Computed values

compound  symmetry  case  method  remark  result
vanadium-doped 2H-WS2 (P63/mmc) at a doping level of 5.7×10²⁰ atoms/cm³ (3.12% W-site substitution)  -  layered bulk, neutral dopants in a periodic supercell, undoped r2SCAN+rVV10 lattice parameters, without SOC  TASK on r2SCAN+rVV10 geometries  not checked against measurements  Fermi level below the valence band edge 0.329 eV; Fermi level below the conduction band edge 1.648 eV
isolated-molecule (gas-phase) reaction Sc(N(CH3)2)3 + HI → Sc(N(CH3)2)2I + HN(CH3)2  -  -  PW6B95-D3(BJ)//ωB97X-D3(BJ)  the same calculation in ωB97M-V missed its lab check on transition metals' reaction enthalpies  reaction enthalpy at 298 K -125.0 kJ/mol
(111) face of silicon whose topmost atoms each carry a single fluorine atom  -  Cl atom (bonded to Si of the surface) of reacted BCl3 (split into BCl2F (with F from the slab, with no bond to the surface) and Cl (on Si)), surface coverage 0.87 nm⁻²  r2SCAN on r2SCAN+rVV10 geometries  an idealized termination; other products may be lower  Bader charge of Cl (ground state) -0.71 e; Bader charge of Cl (with the core hole, counting its charge) 0.01 e; adsorbate's gain of Bader electrons with the core hole (which overstates the charge transfer) 0.27
H* on Rh(211) in the presence of 1.7 adsorbed MeCp per nm²  -  lateral cell area: 1.78 nm²  rev-vdW-DF2  the layer has a lower arrangement that the search missed  shortest bond from adsorbate H to surface Rh 1.76 Å
N-decorated O vacancy near the interface of amorphous Al2O3 on amorphous InGaZnO4  -  2.0 Å into the a-Al2O3 from interface 2  HSE  one site in one model; one charge is only metastable; the passivant doesn't stay bonded at the defect; includes a wider rearrangement of the stack; an unsure charge correction; its depth differs with its charge; this method missed its lab check  transition level above valence band of amorphous InGaZnO4 (+4/+3) 2.88 eV
pristine (010) facet of β-phase Ga2O3  -  C atom (in C4H10AlO; bonded to 3 H and C; 3.2 Å above the adsorbate-free surface's top heavy atom) of reacted AlMe2(OiPr) (split into C4H10AlO (on Ga and O) and CH3 (on Ga)), surface coverage 0.73 nm⁻²  HSE06 ΔSCF on r2SCAN+rVV10 geometries  not checked against measurements; the surface is metastable, as it has a lower form; other products may be lower  core-level C 1s binding-energy shift (relative to C bonded to 3 H and C in gaseous AlMe2(OiPr)) -0.36 eV
reaction Ni(iPr-amd)2* → Ni(CH3CH(CH3)NC(CH3)NC(CH3)CH3)(iPr-amd)* + H* on Al/Ni-terminated NiAl(110) precovered with 12.2 Al per nm²  -  1.64 nm² cell, iPr-amd: N,N'-diisopropylacetamidinate  r2SCAN+rVV10//rev-vdW-DF2  the same calculation in rev-vdW-DF2 missed its lab check on clean surfaces' barriers; the surface itself rearranges; the clean surface was searched harder than the layer; it binds differently on the clean surface  energy of the transition state less that on the clean surface, both relative to the gas -1.45 eV
cobalt metal  Fm-3m, no. 225  H atom adsorption on the (111) surface, unreconstructed stepped (332) surface, 11.3 Å wide terraces, close-packed B steps with triangular microfacets, H adsorbed in fcc hollows at the terrace center every 7.3 Å parallel to the step, each bound to 3 terrace Co  GGA-PBEsol  converged only to about 0.04 eV  change in the work function from the clean surface's -0.01 eV
am-InGaZnO4  -  In atom (bonded to 5 O; 3.58 Å from the defect) at an O vacancy holding one H (charge -1; as H on metal; the missing O was bonded to 3 In and 1 Zn; nearest metals In at 1.7 Å, Zn at 1.7 Å, In at 2.1 Å, In at 2.5 Å and Ga at 3.6 Å)  r²SCAN  not checked against measurements; a learned potential made the glass; it may ionize in a larger cell; metals trap two of the electrons, and in HSE06 such forms are almost never as stable as charge +1; without the cell's charged background, about 0.2 eV higher per unit of positive charge; with the core hole its sign may differ  initial-state In 1s binding-energy shift (relative to its element's mean in the defect-free film) -0.40 eV; initial-state In 1s binding-energy shift (relative to the same atom without the defect) 0.01 eV
alpha-cristobalite SiO2 (101) surface, single silanol coverage 4.9 /nm²  -  reaction O-AlMeCl* + O3 → O-AlCl(OOOMe)* (oxidant's insertion; following O-H* + AlMe2Cl → O-AlMeCl* + CH4; the grafted Al is bonded to one O and one OH of the surface), lateral cell area of 1.63 nm²  ωB97M-V//r2SCAN+rVV10  not checked against measurements  reaction energy (from the separated reactants to the product) -3.70 eV
wurtzite CdSe (P63mc) with In on 1.39% of the Cd sites (2.4×10²⁰ cm⁻³)  -  periodic array of neutral dopants, at the undoped r2SCAN+rVV10 lattice, no spin-orbit coupling  LAK on r2SCAN geometries  the same calculation in HSE06 missed its lab check  optical effective mass along c (undoped host with as many electrons in rigid bands) 0.252 m_e; optical effective mass perpendicular to c (undoped host with as many electrons in rigid bands) 0.278 m_e
m-HfO2(-111) bearing 2.3 nm⁻² terminal and 2.3 nm⁻² bridging OH, then with F substituted for OH at 3.1 nm⁻²  -  recoil ejection of HfF from the surface, E_kick = 22.49 eV away from the surface along its normal, on HfF as a whole incl. bridging ligands, single run, 6 Hf-O and 1 F-Hf anchoring bonds, Hf 2.66 Å below the topmost atom, 1.31 nm² cell, 0 K  r2SCAN molecular dynamics  may be off, as the trajectory didn't conserve energy well  gain in potential energy (at 100.3 fs) 11.61 eV; gain in potential energy (at 121.3 fs) 12.31 eV; gain in potential energy (at 145.3 fs) 13.50 eV; gain in potential energy (at 173.8 fs) 15.02 eV; gain in potential energy (at 200.8 fs) 15.67 eV; gain in potential energy (at 229.3 fs) 15.65 eV
hexagonal gallium mononitride  -  Zn–Zn defect pair (ZnGa–ZnGa), charge 0, spin 1, about Cs symmetry, nucleus: N with 3 Ga at 1.92 to 1.94 Å and 1 Zn at 2.02 Å, 3.21 Å from the atom with the most spin, mean of 2 alike  HSE  probably depends on the cell's size  principal ¹⁴N hyperfine value (smallest in size) 1.02 MHz; principal ¹⁴N hyperfine value (middle in size) 2.77 MHz; principal ¹⁴N hyperfine value (largest in size) 10.6 MHz; core-polarization part of the isotropic ¹⁴N hyperfine coupling -3.83 MHz
reaction Cu(hfac)(vtms)* → Cu(vtms)* + hfac* on Al-terminated θ-CuAl2(001) precovered with 1.6 hfac per nm²  -  1.83 nm² cell, hfac: hexafluoroacetylacetonate, vtms: vinyltrimethylsilane, SiC5H12  harmonic transition-state theory on RPBE//rev-vdW-DF2  the layer rearranges into a higher form than its reference, and a lower one may exist; may be too fast, as any rise to the separated fragments isn't counted  log10 of the reaction probability per collision from the gas (300 °C, if the layer doesn't block it) -19.0
silicon monovacancy near the interface of Si2N2O with the (001) face of silicon  -  d_int = 3.5 Å (in Si, from interface #1)  HSE  one site in one model; a broken-symmetry spin state; this method missed its lab check  transition level above valence band of Si (+1/0) 0.07 eV
missing oxygen atom with 2 added hydrogen atoms near the monolayer-WSe2/amorphous-Al2O3 interface  -  1.7 Å into the a-Al2O3 from interface 1  HSE06+D3(BJ)  one site in one model; the passivant doesn't stay bonded at the defect  net spin moment (charge state +4) 0.00 μB
amorphous 1:4:1 indium-gallium-zinc oxide  -  O atom (neighbours Zn at 1.88 Å (which has 4 O), Ga at 1.89 Å (5 O), Zn at 1.99 Å (4 O), Ga at 2.15 Å (5 O)), no defects, quench #7, broadening = 1 eV, energy calibrated to expt. ZnO peak  LAK with a full core hole on r2SCAN geometries  such values missed their lab check; a learned potential made the glass  onset of the O K-edge absorption (where the cross-section reaches 0.25 Mb) 532.38 eV; centroid of the O K-edge absorption (over 528 to 548 eV) 539.16 eV; peak energy of the O K-edge absorption (1st of 4 peaks) 533.7 eV; peak energy of the O K-edge absorption (2nd of 4 peaks) 538.1 eV; peak energy of the O K-edge absorption (3rd of 4 peaks) 543.3 eV; peak energy of the O K-edge absorption (4th of 4 peaks) 547.2 eV
zinc blende carborundum  -  Si self-interstitial (Si_i), 3C, q = +4, Td  HSE06 at r2SCAN's lattice  -  mean distance from Si to 4 C neighbours (for the defect's Si) 1.825 Å
reaction Co(iPr-amd)2* → Co(CH3CH(CH2)NC(CH3)NCH(CH3)CH3)(iPr-amd)* + H* on Co/Si-terminated CoSi(100) precovered with 0.6 iPr-amd per nm²  -  1.56 nm² cell, iPr-amd: N,N'-diisopropylacetamidinate  optB88-vdW//rev-vdW-DF2  the same calculation in rev-vdW-DF2 missed its lab check on clean surfaces' barriers; an adsorbed state may be short-lived; the barrier may be far too high, as the path may not begin at the reactant's lowest pose  activation barrier from the adsorbed reactant 1.55 eV
zinc blende indium monophosphide  F-43m, no. 216  H–Cd defect pair (H_i–Cd_In), charge 0, C3v symmetry, atom: the defect's H, with 1 P and 1 Cd as neighbours  r²SCAN  -  on-site force constant (stiffest axis, with all other atoms held) 20.8 eV/Å²; on-site force constant (middle axis, with all other atoms held) 0.70 eV/Å²; on-site force constant (softest axis, with all other atoms held) 0.70 eV/Å²; harmonic zero-point energy with H less that with D 58 meV
TaC  Fm-3m  Sc migration by the vacancy mechanism, on Ta's site, paired with a vacancy of Ta  optB86b-vdW on r2SCAN geometries  not checked against measurements; a saddle isn't fully relaxed; activation energies built on it missed their lab check  migration barrier (in all three dimensions) 5.69 eV; top of the highest hop in which the guest moves (above the lowest guest-vacancy pair) 4.80 eV
Co monomer on Ta(100)  -  -  transition-state theory on RPBE with r2SCAN+rVV10's prefactor  the same calculation in r2SCAN+rVV10 missed its lab check on barriers  rate per path of hopping in the easiest direction (25 °C) 3.4e-10 s⁻¹; rate per path of hopping in the easiest direction (100 °C) 8.7e-06 s⁻¹; rate per path of hopping in the easiest direction (250 °C) 0.92 s⁻¹; rate per path of hopping in the easiest direction (400 °C) 560 s⁻¹
reaction HI* → H* + I* on Si-terminated MnP-type RhSi(011) (axes b < a < c) precovered with 8.8 I per nm²  -  lateral cell area: 1.58 nm²  rev-vdW-DF2  not checked against measurements; the layer rearranges into a higher form than its reference, and a lower one may exist  reaction energy (each species adsorbed separately) 0.01 eV
a-InGaO (In:Ga = 1:5)  -  O atom (bonded to 1 In and 2 Ga; to 1 In and 3 Ga without the defect; 2.75 Å from the defect) at an O vacancy holding one H (charge -1; as H on metal; the missing O was bonded to 1 In and 2 Ga; nearest metals Ga at 1.7 Å, In at 1.9 Å, Ga at 2.1 Å, Ga at 3.1 Å and Ga at 3.6 Å)  LAK on r2SCAN geometries  such values missed their lab check; a learned potential made the glass; metals trap two of the electrons, and in HSE06 such forms are almost never as stable as charge +1  quadrupole coupling C_Q of ¹⁷O 4.16 MHz